Computed values

HSE06 with independent particles run on BiCu2SbS4 in Pmn21, wavelength: 1550 finished: absorption coefficient at 1550 nm on HSE06's bands = 0 per μm, electronic permittivity by independent particles on HSE06's bands = 10.14